DFT results

CdSn5Te6 (R3m)
functional: r2SCAN+rVV10
enthalpy of formation: -0.30 eV atom⁻¹